* TlNpWO6 (space group Cm): r2SCAN+U calculated band gap 0.84 eV
* CaLaCoNbO6 (space group Pc): hybrid DFT (HSE06) calculated band gap 3.88 eV
* CoFe2F8 (space group I-42m): hybrid DFT (HSE06) calculated band gap 3.35 eV
* ReBr4 (space group C2/m): hybrid DFT (HSE06) calculated band gap 1.67 eV
* MnP2S6 (space group C2): r2SCAN+rVV10 calculated band gap 0.80 eV
* FePt5 (space group P-62m): DFT (r2SCAN) calculated band gap 0.00 eV
* TmCo2Ge2 (space group I4/mmm): DFT (r2SCAN) (remark: 4f levels left out) calculated band gap 0.00 eV
* Cs2SiSeS2 (space group C2/m): hybrid DFT (HSE06) calculated band gap 3.72 eV